cesium silver chloride Cs2AgCl7 in I4/mmm, (010) slab, film thickness 3.8 Å by DFT-HSE06 → electron affinity 5.64 eV
Ti3TaSn2 intermetallic in P-3m1, neutral tantalum vacancy, simulation box of 54 atoms by DFT-r2SCAN → avg. 1NN radial relaxation around the defect (+ outward, − inward) -0.010 Å, max. displacement of host atoms 0.051 Å